Calculated properties

formula, case, method, remark, result
the gas-phase reaction Hf(MeCp)2(CH3)2 + Si(OH)2(OSiH3)2 → Hf(OSi(OH)(OSiH3)2)(MeCp)2(CH3) + CH4, second reactant: a molecular model of a geminal silanol; surface modeled: silica, ωB97X-D3(BJ), -, "distance between the newly bonded Hf and O atoms in the first product 1.99 angstrom; Mayer bond order of the new Hf-O bond in the first product 0.85; q_Hf (Hirshfeld, product 1) 0.59 e; d(H–C) of the new bond in the second product 1.10 angstrom; Mayer bond order of the new H-C bond in the second product 1.00"
Ir(CH₂CHCH₂)₃* → Ir(CH₂CHCH₂)₂(CH₂CHCH)* + H* on Ir(211) precovered with 7.7 O/nm², cell cross-section 1.82 nm^2, RPBE//rev-vdW-DF2, it binds differently on the clean surface, "transition-state energy relative to that on the clean surface, both referenced to the gas phase 4.91 eV"